Calculated properties

[HSE06] tetragonal CuSc4AlTe8 (space group No. 111): minimum optical phonon frequency ω_min at the Γ point (imaginary modes negative) = 21.46 cm^-1
[MACE-MPA-0 (machine-learned potential)] NiSi2 (space group Pnnm): minimum optical phonon frequency ω_min at the Γ point (imaginary modes negative) = 56.13 cm^-1
[HSE06] Ga2Al2P3Sb (space group C2), on the lattice of Ga2Al2As3Sb: minimum optical phonon frequency ω_min at the Γ point (imaginary modes negative) = 101.6 cm^-1
[r2SCAN] orthorhombic Zr3NiO (space group No. 63): minimum optical phonon frequency ω_min at the Γ point (imaginary modes negative) = 88.75 cm^-1
[SevenNet-l3i5 (machine-learned potential)] Ti4Mo (space group I4/m): minimum optical phonon frequency ω_min at the Γ point (imaginary modes negative) = 93.86 cm^-1
[SOGGA] CsKPdGe2 (space group P-6m2), +2% biaxial strain in the (10-10) plane, other dimensions held: minimum optical phonon frequency ω_min at the Γ point (imaginary modes negative) = 24.87 cm^-1
[r2SCAN] Cu2AlGaS4 (space group I-4): minimum optical phonon frequency ω_min at the Γ point (imaginary modes negative) = 83.02 cm^-1
[PET-OMat-S (machine-learned potential)] Nb3Pd2 (space group I4/mmm), -3% biaxial strain in the (001) plane: minimum optical phonon frequency ω_min at the Γ point (imaginary modes negative) = 79.43 cm^-1
[r2SCAN] sulvanite-type Cu3TaTe4: minimum optical phonon frequency ω_min at the Γ point (imaginary modes negative) = 65.08 cm^-1, lattice thermal conductivity (κxx + κyy + κzz)/3 at 300 K = 4.513 W/(m K), average lattice thermal conductivity of the isotopically pure crystal at 300 K = 4.569 W/(m K)
[PBEsol] cubic Y4Se3S (space group No. 221): minimum optical phonon frequency ω_min at the Γ point (imaginary modes negative) = 57.39 cm^-1
[PET-MAD-S 1.6+D3(BJ) (machine-learned potential)] tetragonal BeZnGe2As4 (space group No. 82), applied [100]–[001] shear of +2.25%: minimum optical phonon frequency ω_min at the Γ point (imaginary modes negative) = 90.50 cm^-1
[MACE-MPA-0 (machine-learned potential)] cubic ZrTiZn4 (space group No. 216): minimum optical phonon frequency ω_min at the Γ point (imaginary modes negative) = 92.34 cm^-1
[r2SCAN] monoclinic CuAlSTe (space group No. 9), +3% (001) biaxial strain: minimum optical phonon frequency ω_min at the Γ point (imaginary modes negative) = 69.76 cm^-1, average ε∞ = 7.466, polarization-averaged long-wavelength refractive index = 2.732
[B3LYP] Li2GeSe3 (space group Imm2): minimum optical phonon frequency ω_min at the Γ point (imaginary modes negative) = 60.79 cm^-1
[HSE12s] MgYAu2Hg2 (space group P-3m1), on the lattice of MgYAu2Zn2: minimum optical phonon frequency ω_min at the Γ point (imaginary modes negative) = 37.92 cm^-1
[PET-OMAD-S (machine-learned potential)] Li3Tl (space group Fm-3m), at 3 GPa: minimum optical phonon frequency ω_min at the Γ point (imaginary modes negative) = 215.4 cm^-1
[PET-OMat-S (machine-learned potential)] orthorhombic HfW2Si6 (space group No. 21): minimum optical phonon frequency ω_min at the Γ point (imaginary modes negative) = 116.1 cm^-1
[optB88-vdW] tetragonal CdSnN2 (space group No. 122): minimum optical phonon frequency ω_min at the Γ point (imaginary modes negative) = 100.5 cm^-1
[rVV10] orthorhombic InGaS2Se (space group No. 36): minimum optical phonon frequency ω_min at the Γ point (imaginary modes negative) = 36.40 cm^-1
[r²SCAN+D3(BJ)] LiIrO2 (space group R-3m): minimum optical phonon frequency ω_min at the Γ point (imaginary modes negative) = 73.41 cm^-1, average ε∞ = 5.873, polarization-averaged long-wavelength refractive index = 2.424, extraordinary minus ordinary refractive index = -0.684
[PET-OMat-S (machine-learned potential)] L21 MnCo2Ge, pressurized to 2.5 GPa: minimum optical phonon frequency ω_min at the Γ point (imaginary modes negative) = 219.2 cm^-1
[PBE0-1/3] orthorhombic Sn3Si2Ge (space group No. 44), -1.5% (001) biaxial strain: minimum optical phonon frequency ω_min at the Γ point (imaginary modes negative) = 68.32 cm^-1
[r2SCAN] tetragonal In2AlNAs2 (space group No. 119): minimum optical phonon frequency ω_min at the Γ point (imaginary modes negative) = 70.75 cm^-1
[PBEsol] monoclinic AgMnO2 (space group No. 12), +1% (100) biaxial strain (remark: not the ground state): minimum optical phonon frequency ω_min at the Γ point (imaginary modes negative) = 82.09 cm^-1